- Ti5Ga3(101) surface in I4/mcm, No. 140, 11.1 Å thick film: PBEsol magnetic moment 0.18 μB/atom
- Ca3FeO in Pm-3m: r2SCAN-L magnetic moment 0.41 μB/atom
- Fe4Co2SiGe in P-4m2, No. 115: r²SCAN magnetic moment 1.41 μB/atom
- BaCaCo2O5 in P4/mmm, No. 123: HSE06 magnetic moment 0.77 μB/atom
- HfMo2Ti2S5Se5 in Cm, No. 8: r2SCAN+rVV10 magnetic moment 0.23 μB/atom
- Na3CrO4, (100) slab, ≈10-Å-thick layer with the outermost O substituted by Se, indices in the ordered crystal's lattice basis: PBEsol magnetic moment 0.12 μB/atom
- CoPd3Ni4 in I4/mmm, No. 139: HSE06 (remark: doubtful: the run may have ended in a false, metastable or unconverged electronic or spin state) magnetic moment 0.81 μB/atom
- Rh6CoPt2, (100) slab, ≈11-Å-thick layer with the outermost Rh substituted by Ru, indices in the ordered crystal's lattice basis: HSE06 magnetic moment 1.00 μB/atom
- Pt3Ni4 in R-3m, No. 166: PBEsol magnetic moment 0.43 μB/atom
- VTeI in P21/m, sheet, 2 layers: MVS magnetic moment 0.67 μB/atom
- scheelite-type UGeO4: HSE06 magnetic moment 0.33 μB/atom
- ZrCo4P2 in P42/mnm, No. 136: r²SCAN magnetic moment 0.71 μB/atom
- V3Fe2(110) surface in P4/mmm, No. 123, 8.1 Å thick film: r²SCAN (remark: doubtful) magnetic moment 0.15 μB/atom
- WIr3Co2 in C2/m, (110) surface, 7.6 Å film: r²SCAN magnetic moment 0.72 μB/atom
- SmCd2, (10-10) slab, ~9 Å thick: PBEsol magnetic moment 2.18 μB/atom
- CsCo3O6(100) surface in C2/m, No. 12, 9.4 Å thick film: HISS magnetic moment 0.20 μB/atom
- FeNi4, (100) film, about 7 Å thick ({211} on the underlying cubic axes), with Pd for the outermost Ni: PBEsol magnetic moment 0.98 μB/atom
- CoV in P63/mmc, No. 194: PBEsol magnetic moment 0.11 μB/atom
- VSn2TaTe8 in P2/m, No. 10: v2-sregTM magnetic moment 0.11 μB/atom
- CrAu8Ag2(001) surface in P-1, No. 2, 15.1 Å thick film: PBEsol (remark: not the ground state) magnetic moment 0.37 μB/atom
- Mn2Fe3Pd in C2/m, No. 12: PBEsol (remark: doubtful) magnetic moment 0.31 μB/atom
- MnCo10Ni in Pmm2, No. 25: PBEsol (remark: doubtful) magnetic moment 1.13 μB/atom
- Ag2RuBr6 in R-3: BEEF-vdW magnetic moment 0.22 μB/atom
- TiCr2Te2S4 in Cm, No. 8: rVV10 magnetic moment 0.54 μB/atom
- L21 NbCo2Al(110) surface, 4.2 Å thick film: SOGGA magnetic moment 0.00 μB/atom
- MnNi2S6 in C2/m, sheet, 2 layers: rVV10 magnetic moment 0.33 μB/atom
- Sr2CuGe2O7(100) surface in P-421m, No. 113, 8.3 Å thick film: r2SCAN+D3(BJ) magnetic moment 0.08 μB/atom
- WRh2Co in Ama2: HSE06 magnetic moment 0.38 μB/atom
- TiMnCoGe(110) surface in F-43m, No. 216, 6.1 Å thick film: optPBE-vdW magnetic moment 0.44 μB/atom
- Mn3Ru2CoAs3 in Amm2, (010) surface, 22.0 Å film: r2SCAN+rVV10 magnetic moment 1.43 μB/atom
- CeAgPb in P63mc, No. 186: LDA magnetic moment 0.32 μB/atom
- MnPt3(0001) surface in P63/mmc, No. 194, 9.0 Å thick film: HSE06 magnetic moment 1.33 μB/atom